DFT results

compound & symmetry & system & method & result \\
\hline
TaNi & P4/mmm, #123 & using the TaPd cell parameters & r2SCAN & nearest-neighbor distance averaged over all atoms 2.798 Å; mean distance d$_{avg}$ of the 12 nearest atoms from the Ni site 2.832 Å \\
B$_2$NP & I$\bar{4}$2d, #122 & (001) biaxial strain, ε$_∥$ = -3.6%, ε$_⊥$ = 0 & r2SCAN & nearest-neighbor distance averaged over all atoms 1.673 Å; min. N–1NN distance 1.604 Å; longest N–X distance (X = first-shell neighbor) 1.604 Å \\